Simulation summary

PtSn₂S₃Se₃ (space group P3m1) was studied in HSE06+D3(BJ), where its cell volume per atom equals 21.5 A^3/atom.
ordered Cd₀.₅Hg₀.₂₅Zn₀.₂₅Te (space group Pm) was studied in Stillinger-Weber (force field), where its cell volume per atom equals 32.4 A^3/atom.